{"compound": "monoclinic V2MoTe6", "space_group": "C2/m", "method": "r2SCAN+rVV10", "remark": "metallic, and in good metals electrons carry most of the heat", "B/G": 1.48, "longitudinal speed of sound [km/s]": 2.96, "transverse acoustic velocity [km/s]": 1.77, "average speed of sound [km/s]": 1.95, "Debye temperature TD [K]": 197, "lower limit of lattice thermal conductivity [W/(m·K)]": 0.41}
{"compound": "hexagonal SmCo3B2", "space_group": "P6/mmm", "method": "r2SCAN meta-GGA", "remark": "metallic, and in good metals electrons carry most of the heat", "B/G": 1.52, "longitudinal speed of sound [km/s]": 6.55, "transverse acoustic velocity [km/s]": 3.88, "average speed of sound [km/s]": 4.30, "Debye temperature TD [K]": 575, "lower limit of lattice thermal conductivity [W/(m·K)]": 1.6}
{"compound": "orthorhombic ZrTi2S", "space_group": "Cmcm", "method": "r2SCAN meta-GGA", "remark": "metallic, and in good metals electrons carry most of the heat", "B/G": 1.69, "longitudinal speed of sound [km/s]": 6.84, "transverse acoustic velocity [km/s]": 3.94, "average speed of sound [km/s]": 4.37, "Debye temperature TD [K]": 513, "lower limit of lattice thermal conductivity [W/(m·K)]": 1.3}
{"compound": "LiFeF4", "space_group": "C2/c", "method": "r2SCAN+U", "B/G": 1.53, "longitudinal speed of sound [km/s]": 5.06, "transverse acoustic velocity [km/s]": 2.99, "average speed of sound [km/s]": 3.31, "Debye temperature TD [K]": 414, "lower limit of lattice thermal conductivity [W/(m·K)]": 1.1}
{"compound": "cubic La6Mg23N", "space_group": "Fm-3m", "method": "r2SCAN meta-GGA", "remark": "metallic, and in good metals electrons carry most of the heat", "B/G": 1.59, "longitudinal speed of sound [km/s]": 4.98, "transverse acoustic velocity [km/s]": 2.91, "average speed of sound [km/s]": 3.23, "Debye temperature TD [K]": 327, "lower limit of lattice thermal conductivity [W/(m·K)]": 0.70}
{"compound": "triclinic Th(HSO4)2(SO4)", "space_group": "P-1", "method": "r2SCAN meta-GGA", "B/G": 1.91, "longitudinal speed of sound [km/s]": 4.47, "transverse acoustic velocity [km/s]": 2.48, "average speed of sound [km/s]": 2.76, "Debye temperature TD [K]": 353, "lower limit of lattice thermal conductivity [W/(m·K)]": 0.97}
{"compound": "tetragonal BaMoO3", "space_group": "P4/mmm", "method": "r2SCAN+U", "remark": "metallic, and in good metals electrons carry most of the heat", "B/G": 1.80, "longitudinal speed of sound [km/s]": 6.67, "transverse acoustic velocity [km/s]": 3.77, "average speed of sound [km/s]": 4.19, "Debye temperature TD [K]": 523, "lower limit of lattice thermal conductivity [W/(m·K)]": 1.4}
{"compound": "tetragonal LaIrPO", "space_group": "P4/nmm", "method": "r2SCAN meta-GGA", "remark": "metallic, and in good metals electrons carry most of the heat", "B/G": 1.93, "longitudinal speed of sound [km/s]": 4.80, "transverse acoustic velocity [km/s]": 2.66, "average speed of sound [km/s]": 2.96, "Debye temperature TD [K]": 341, "lower limit of lattice thermal conductivity [W/(m·K)]": 0.84}
{"compound": "hexagonal Y3AlTiS7", "space_group": "P6_3", "method": "r2SCAN meta-GGA", "B/G": 1.73, "longitudinal speed of sound [km/s]": 5.54, "transverse acoustic velocity [km/s]": 3.17, "average speed of sound [km/s]": 3.52, "Debye temperature TD [K]": 381, "lower limit of lattice thermal conductivity [W/(m·K)]": 0.87}
{"compound": "tetragonal Sr2PdAuN", "space_group": "P4/mmm", "method": "r2SCAN meta-GGA", "B/G": 2.12, "longitudinal speed of sound [km/s]": 3.86, "transverse acoustic velocity [km/s]": 2.08, "average speed of sound [km/s]": 2.32, "Debye temperature TD [K]": 246, "lower limit of lattice thermal conductivity [W/(m·K)]": 0.56}
{"compound": "monoclinic Bi2Sn3S6", "space_group": "C2/m", "method": "r2SCAN+rVV10", "B/G": 1.76, "longitudinal speed of sound [km/s]": 3.40, "transverse acoustic velocity [km/s]": 1.93, "average speed of sound [km/s]": 2.15, "Debye temperature TD [K]": 218, "lower limit of lattice thermal conductivity [W/(m·K)]": 0.47}
{"compound": "orthorhombic Sr2GaTiS5", "space_group": "Cmc2_1", "method": "r2SCAN meta-GGA", "B/G": 1.71, "longitudinal speed of sound [km/s]": 5.01, "transverse acoustic velocity [km/s]": 2.87, "average speed of sound [km/s]": 3.19, "Debye temperature TD [K]": 337, "lower limit of lattice thermal conductivity [W/(m·K)]": 0.75}
{"compound": "MgMn2Pd5", "space_group": "I4/mmm", "method": "r2SCAN meta-GGA", "remark": "metallic, and in good metals electrons carry most of the heat", "B/G": 2.66, "longitudinal speed of sound [km/s]": 4.78, "transverse acoustic velocity [km/s]": 2.39, "average speed of sound [km/s]": 2.68, "Debye temperature TD [K]": 324, "lower limit of lattice thermal conductivity [W/(m·K)]": 0.87}
{"compound": "trigonal SrFePtO6", "space_group": "P312", "method": "r2SCAN meta-GGA", "B/G": 2.55, "longitudinal speed of sound [km/s]": 5.25, "transverse acoustic velocity [km/s]": 2.66, "average speed of sound [km/s]": 2.99, "Debye temperature TD [K]": 376, "lower limit of lattice thermal conductivity [W/(m·K)]": 1.1}
{"compound": "cubic MgCuAgGa", "space_group": "F-43m", "method": "r2SCAN meta-GGA", "remark": "metallic, and in good metals electrons carry most of the heat", "B/G": 3.42, "longitudinal speed of sound [km/s]": 4.26, "transverse acoustic velocity [km/s]": 1.95, "average speed of sound [km/s]": 2.20, "Debye temperature TD [K]": 263, "lower limit of lattice thermal conductivity [W/(m·K)]": 0.73}
{"compound": "tetragonal Y3Rh4B4C3", "space_group": "I4/mmm", "method": "r2SCAN meta-GGA", "remark": "metallic, and in good metals electrons carry most of the heat", "B/G": 2.74, "longitudinal speed of sound [km/s]": 6.38, "transverse acoustic velocity [km/s]": 3.16, "average speed of sound [km/s]": 3.55, "Debye temperature TD [K]": 451, "lower limit of lattice thermal conductivity [W/(m·K)]": 1.3}
{"compound": "spinel sodium tungstate", "method": "r2SCAN meta-GGA", "B/G": 1.78, "longitudinal speed of sound [km/s]": 4.50, "transverse acoustic velocity [km/s]": 2.55, "average speed of sound [km/s]": 2.84, "Debye temperature TD [K]": 356, "lower limit of lattice thermal conductivity [W/(m·K)]": 0.95}
{"compound": "monoclinic ordered SrSn0.5Ge0.5", "space_group": "P2_1/m", "method": "r2SCAN meta-GGA", "remark": "metallic, and in good metals electrons carry most of the heat", "B/G": 1.46, "longitudinal speed of sound [km/s]": 3.95, "transverse acoustic velocity [km/s]": 2.36, "average speed of sound [km/s]": 2.61, "Debye temperature TD [K]": 245, "lower limit of lattice thermal conductivity [W/(m·K)]": 0.48}
{"compound": "tetragonal GdNi2As2", "space_group": "I4/mmm", "method": "r2SCAN meta-GGA", "remark": "metallic, and in good metals electrons carry most of the heat", "B/G": 2.61, "longitudinal speed of sound [km/s]": 4.60, "transverse acoustic velocity [km/s]": 2.32, "average speed of sound [km/s]": 2.60, "Debye temperature TD [K]": 306, "lower limit of lattice thermal conductivity [W/(m·K)]": 0.81}
{"compound": "monoclinic Ca5Zn4", "space_group": "C2/m", "method": "r2SCAN meta-GGA", "remark": "metallic, and in good metals electrons carry most of the heat", "B/G": 3.12, "longitudinal speed of sound [km/s]": 3.49, "transverse acoustic velocity [km/s]": 1.66, "average speed of sound [km/s]": 1.86, "Debye temperature TD [K]": 183, "lower limit of lattice thermal conductivity [W/(m·K)]": 0.41}
{"compound": "orthorhombic Zr3IrCu2", "space_group": "Cmmm", "method": "r2SCAN meta-GGA", "remark": "metallic, and in good metals electrons carry most of the heat", "B/G": 3.58, "longitudinal speed of sound [km/s]": 4.56, "transverse acoustic velocity [km/s]": 2.06, "average speed of sound [km/s]": 2.32, "Debye temperature TD [K]": 266, "lower limit of lattice thermal conductivity [W/(m·K)]": 0.72}
{"compound": "rhombohedral AcRhH6", "space_group": "R-3m", "method": "r2SCAN meta-GGA", "B/G": 1.55, "longitudinal speed of sound [km/s]": 4.18, "transverse acoustic velocity [km/s]": 2.46, "average speed of sound [km/s]": 2.73, "Debye temperature TD [K]": 376, "lower limit of lattice thermal conductivity [W/(m·K)]": 1.1}
{"compound": "monoclinic La8CoNi2", "space_group": "C2/m", "method": "r2SCAN meta-GGA", "remark": "metallic, and in good metals electrons carry most of the heat", "B/G": 2.09, "longitudinal speed of sound [km/s]": 2.60, "transverse acoustic velocity [km/s]": 1.41, "average speed of sound [km/s]": 1.57, "Debye temperature TD [K]": 149, "lower limit of lattice thermal conductivity [W/(m·K)]": 0.31}
{"compound": "rhombohedral KNa2SbCl6", "space_group": "R3", "method": "r2SCAN+rVV10", "B/G": 3.22, "longitudinal speed of sound [km/s]": 3.44, "transverse acoustic velocity [km/s]": 1.61, "average speed of sound [km/s]": 1.81, "Debye temperature TD [K]": 179, "lower limit of lattice thermal conductivity [W/(m·K)]": 0.41}
{"compound": "monoclinic Y3Rh2Ge4", "space_group": "C2/m", "method": "r2SCAN meta-GGA", "remark": "metallic, and in good metals electrons carry most of the heat", "B/G": 1.94, "longitudinal speed of sound [km/s]": 5.02, "transverse acoustic velocity [km/s]": 2.77, "average speed of sound [km/s]": 3.09, "Debye temperature TD [K]": 340, "lower limit of lattice thermal conductivity [W/(m·K)]": 0.80}
{"compound": "hexagonal Gd6FeBi2", "space_group": "P-62m", "method": "r2SCAN+rVV10", "remark": "metallic, and in good metals electrons carry most of the heat", "B/G": 1.90, "longitudinal speed of sound [km/s]": 3.29, "transverse acoustic velocity [km/s]": 1.83, "average speed of sound [km/s]": 2.03, "Debye temperature TD [K]": 198, "lower limit of lattice thermal conductivity [W/(m·K)]": 0.41}
{"compound": "monoclinic CuIrS4", "space_group": "P2_1/c", "method": "r2SCAN meta-GGA", "remark": "metallic, and in good metals electrons carry most of the heat", "B/G": 1.82, "longitudinal speed of sound [km/s]": 5.61, "transverse acoustic velocity [km/s]": 3.16, "average speed of sound [km/s]": 3.51, "Debye temperature TD [K]": 417, "lower limit of lattice thermal conductivity [W/(m·K)]": 1.1}
{"compound": "monoclinic Ti2Nb6Sn", "space_group": "C2/m", "method": "r2SCAN meta-GGA", "remark": "metallic, and in good metals electrons carry most of the heat", "B/G": 3.22, "longitudinal speed of sound [km/s]": 5.24, "transverse acoustic velocity [km/s]": 2.46, "average speed of sound [km/s]": 2.76, "Debye temperature TD [K]": 313, "lower limit of lattice thermal conductivity [W/(m·K)]": 0.82}
{"compound": "rhombohedral Mg2Ni3In2", "space_group": "R3m", "method": "r2SCAN meta-GGA", "remark": "metallic, and in good metals electrons carry most of the heat", "B/G": 1.90, "longitudinal speed of sound [km/s]": 4.98, "transverse acoustic velocity [km/s]": 2.77, "average speed of sound [km/s]": 3.09, "Debye temperature TD [K]": 365, "lower limit of lattice thermal conductivity [W/(m·K)]": 0.92}
{"compound": "monoclinic Sc4Bi2AsTe", "space_group": "P2/m", "method": "r2SCAN+rVV10", "remark": "metallic, and in good metals electrons carry most of the heat", "B/G": 1.65, "longitudinal speed of sound [km/s]": 4.43, "transverse acoustic velocity [km/s]": 2.57, "average speed of sound [km/s]": 2.85, "Debye temperature TD [K]": 291, "lower limit of lattice thermal conductivity [W/(m·K)]": 0.63}
{"compound": "tetragonal Ca2FeRuB2", "space_group": "P-4m2", "method": "r2SCAN+rVV10", "remark": "metallic, and in good metals electrons carry most of the heat", "B/G": 1.26, "longitudinal speed of sound [km/s]": 4.95, "transverse acoustic velocity [km/s]": 3.08, "average speed of sound [km/s]": 3.39, "Debye temperature TD [K]": 380, "lower limit of lattice thermal conductivity [W/(m·K)]": 0.87}
{"compound": "orthorhombic ordered Hf0.5Zr0.5In", "space_group": "Cmmm", "method": "r2SCAN meta-GGA", "remark": "metallic, and in good metals electrons carry most of the heat", "B/G": 1.79, "longitudinal speed of sound [km/s]": 4.35, "transverse acoustic velocity [km/s]": 2.46, "average speed of sound [km/s]": 2.74, "Debye temperature TD [K]": 293, "lower limit of lattice thermal conductivity [W/(m·K)]": 0.67}